{"formula": "PtRb₄As₂", "sg": "R-3m, rhombohedral", "case": "(11-20) slab, 11.6 Å slab", "xc": "r²SCAN", "mean nearest-neighbour (NN) spacing [Å]": 2.954, "distance between the top and bottom atomic planes of the slab [Å]": 8.873, "shortest interatomic distance d_min [Å]": 2.324}
{"formula": "Ir₃Ru", "sg": "Pm-3m, cubic", "xc": "HSE06", "theoretical energy gap [eV]": 0.00}
{"formula": "bismuth selenobromide", "case": "neutral v_Br center in a sheet, 36-atom simulation cell, with respect to the elemental phases", "xc": "r²SCAN+rVV10", "remark": "doubtful: it includes the strain energy of another functional's geometry", "formation energy [eV]": 2.43}
{"formula": "CoRuSrO₆", "sg": "P312, trigonal", "xc": "r²SCAN", "theoretical electronic gap between occupied and empty levels [eV]": 0.000}
{"formula": "Ga₅In₂As₆Sb", "sg": "Imm2, orthorhombic", "case": "neutral v_As center (site 6 of 6), 28 atoms per supercell", "xc": "LDA", "theoretical electronic gap between occupied and empty levels [eV]": 0.000}
{"formula": "CaPtPdGa2", "sg": "P4/nmm", "xc": "LDA", "theoretical energy gap [eV]": 0.00}
{"formula": "Sn₇BeRu₄", "sg": "Cm, monoclinic", "case": "pair in the close arrangement", "xc": "HSE12s", "remark": "doubtful: it includes the strain energy of another functional's geometry", "pair interaction energy E_int (negative values indicate attraction) [eV]": -0.372}
{"formula": "indium monosulfide", "sg": "Pnnm, orthorhombic", "case": "Ir_S center, on 1 of 16 sublattice sites", "xc": "WC", "remark": "doubtful: it includes the strain energy of another functional's geometry", "energy of substitution [eV]": 2.67}
{"formula": "Ga₃La", "sg": "C2/m, monoclinic", "case": "(001) slab, 13.9 Å slab", "xc": "HSE06", "work function φ [eV]": 3.91}
{"formula": "La6SnO12", "sg": "R-3", "case": "neutral O interstitial, 38-atom cell", "xc": "HSE03", "electronic density of states near the Fermi level (within about 0.4 eV) [states/eV per atom]": 0.667}
{"formula": "Cr3AgO8", "sg": "P-1", "xc": "PBEsol", "remark": "doubtful: it relaxed to a cell whose proportions differ from the given one's by over 8%", "max. atomic spin moment ms [μB]": 2.157}
{"formula": "LiCuGa2Se4", "sg": "I-42m", "case": "Te substituting for Se, 12.5% Te", "xc": "DD-RSH-CAM", "theoretical maximum gap around the Fermi energy [eV]": 1.596, "theoretical electronic gap between occupied and empty levels [eV]": 1.596}